DFT results

Crystal; Space group; System; Method; Remark; Result
PbSiP2; #156; on the lattice of PbSiAs2; DFT-PBE; -; calculated bandgap 0.00 eV
LaY2ScO6; #146; +1% uniaxial strain along [11-20]; MACE-MPA-0 (machine-learned potential); -; V/N 14.7 Å³ per atom
In3Al2GaSe6; -; nanosheet, +2.25% uniaxial strain along a shortest lattice vector; HSE06@PBE; -; calculated lowest direct bandgap 2.312 eV
W4S7Se; P3m1; +0.5% biaxial strain in the (0001) plane; GFN1-xTB (tight binding); -; calculated lowest direct bandgap 1.415 eV
Na2MnZnAs2; #115; on the lattice of Na2MnZnSb2; DFT-PBE; -; magnetic moment per atom 0.00 μ_B/atom
FeIr2Sn3; Cmmm; -; AM05; -; V/N 18.7 Å³ per atom
SnGe2; #187; -; GFN1-xTB (tight binding); -; V/N 26.9 Å³ per atom
Ni4Mn3Al; Im-3m; -; MACE-MPA-0 (machine-learned potential); -; V/N 12.5 Å³ per atom
NiIrCl6; #5; -; PBE+D3(BJ); -; "density of states N(E) averaged over approximately EF ± 0.2 eV 0.639 states/eV per atom; near-EF spin polarization 82.27 %; maximum site-projected spin moment 1.134 μ_B"
Co3RuGeSi3; #146; -; MACE-MPA-0 (machine-learned potential); without LO-TO splitting; highest-frequency Γ mode without LO–TO splitting 393 cm⁻¹
Mn3RuGe4; #146; at 4 GPa; DFT-PBE; -; "density of states N(E) averaged over approximately EF ± 0.2 eV 0.507 states/eV per atom; near-EF spin polarization -28.78 %; maximum site-projected spin moment 2.377 μ_B"
BiSb (bismuth antimonide); #123; started as P4/mmm; DFT (r2SCAN); doubtful; mean Fermi velocity ⟨vF⟩ 13.27 10⁵ m/s
CdZnW2O8; P2; -; DFT-PBEsol; -; "unit cell dimension a 4.825 Å; b 5.830 Å; lattice constant c 4.984 Å; density 7.977 g/cm3; average distance from each atom to its closest neighbor 1.884 Å; conventional unit-cell parameter β 90.95 deg"
LiAlW2O8; #3; -2.25% biaxial strain in the (100) plane; DFT-PBE; -; "strain-induced change in total energy 10.11 meV/atom; ⟨σ∥⟩ (tension positive) -6.585 GPa"
VMoSi2; #47; -; DFT (LDA); -; E_f -0.25 eV per atom
NbWS2Se2; -; nanosheet; DFT-PBEsol; -; "unit cell dimension a 3.296 Å; b 5.720 Å; average distance from each atom to its closest neighbor 2.451 Å; thickness d from the bottommost to the topmost atom 3.245 Å; minimum first-shell coordination distance d_min of S 2.395 Å; first-shell S bond distance (max.) 2.461 Å"